DFT-r2SCAN predicts that Sc5Si3 (space group P63/mcm) has a density of electronic states g(E) within roughly 0.4 eV on either side of the Fermi level of 0.604 states/eV per atom. BEEF-vdW predicts that Ta2W2SSe7 (space group Pm) has a density of electronic states g(E) within roughly 0.4 eV on either side of the Fermi level of 0.483 states/eV per atom. DFT-PBEsol predicts that a neutral vacancy on the Nb sublattice (V_{Nb}) in NbPtGe (space group P-6m2) (36-atom supercell) has a density of electronic states g(E) within roughly 0.4 eV on either side of the Fermi level of 0.582 states/eV per atom. DFT-r2SCAN predicts that a neutral vacancy on the Nb sublattice (V_{Nb}) (site 1 of 2) in columbium carbide (space group P63/mmc) (48-atom supercell) has a density of electronic states g(E) within roughly 0.4 eV on either side of the Fermi level of 0.327 states/eV per atom. r²SCAN+SOC predicts that Zr replacing Ti (Zr_{Ti}) in L12 TiPt3 (12.5% Zr doping) has a density of electronic states g(E) within roughly 0.4 eV on either side of the Fermi level of 0.574 states/eV per atom. HSE12s gives Mg replacing Pt (Mg_{Pt}) in CoPt3 (space group Pm-3m) (site fraction 1/24) a density of electronic states g(E) within roughly 0.4 eV on either side of the Fermi level of 0.528 states/eV per atom, a spin polarization near the Fermi level of -11.23 % and a highest spin moment of any atom of 2.679 Bohr magnetons. DFT-PBEsol gives a neutral Y antisite on the Co site (Y_{Co}) in YCo4Ni8 (space group C2/m) (26-atom supercell) a density of electronic states g(E) within roughly 0.4 eV on either side of the Fermi level of 1.290 states/eV per atom, a spin polarization near the Fermi level of -52.12 %, a total spin magnetic moment of the cell of 15.56 Bohr magnetons and a highest spin moment of any atom of 1.565 Bohr magnetons. DFT-PBEsol gives a neutral Sc antisite on the Ga site (Sc_{Ga}) in Sc5Ga2Sn (space group Fmmm) (32-atom supercell) a density of electronic states g(E) within roughly 0.4 eV on either side of the Fermi level of 1.158 states/eV per atom. HISS predicts that VFe2Zn3 (space group P4/mmm) (remark: doubtful: the cell isn't fully relaxed) has a density of electronic states g(E) within roughly 0.4 eV on either side of the Fermi level of 0.356 states/eV per atom, a spin polarization near the Fermi level of -31.68 % and a highest spin moment of any atom of 3.289 Bohr magnetons. DFT (LDA) gives MoNi2Si3 (space group R3m) a density of electronic states g(E) within roughly 0.4 eV on either side of the Fermi level of 0.475 states/eV per atom. optPBE-vdW gives neutral N in an interstitial position (N_{i}) in Cr3GaC (space group Cmcm) (30-atom supercell) a density of electronic states g(E) within roughly 0.4 eV on either side of the Fermi level of 0.987 states/eV per atom, a spin polarization near the Fermi level of 0.25 %, a total spin magnetic moment of the cell of 0.389 Bohr magnetons and a highest spin moment of any atom of 0.123 Bohr magnetons. r²SCAN+SOC gives a neutral S interstitial in TaW3S7Te (space group P3m1) (36-atom cell) (remark: doubtful: the cells may differ in a second way, such as a distortion that only some of them made, so their differences needn't come from the stated change) a density of electronic states g(E) within roughly 0.4 eV on either side of the Fermi level of 0.198 states/eV per atom. DFT-HSE06 predicts that a neutral Al antisite on the I site (Al_{I}) (next to 5 La) in La3Al2I2 (space group P-1) (28-atom supercell) has a density of electronic states g(E) within roughly 0.4 eV on either side of the Fermi level of 0.531 states/eV per atom. SOGGA11 gives S replacing C (S_{C}) (next to 6 V) in NbVC (space group P3m1) (site fraction 1/12) a density of electronic states g(E) within roughly 0.4 eV on either side of the Fermi level of 0.623 states/eV per atom. r²SCAN+SOC predicts that Hf replacing Ta (Hf_{Ta}) in Zr2TaRh (space group P4/mmm) (site fraction 1/8) has a density of electronic states g(E) within roughly 0.4 eV on either side of the Fermi level of 0.835 states/eV per atom. DFT-PBEsol gives neutral C in an interstitial position (C_{i}) in NpNi2Si2 (space group I4/mmm) (40-atom supercell) a density of electronic states g(E) within roughly 0.4 eV on either side of the Fermi level of 1.581 states/eV per atom, a spin polarization near the Fermi level of -1.58 % and a total spin magnetic moment of the cell of 0.177 Bohr magnetons.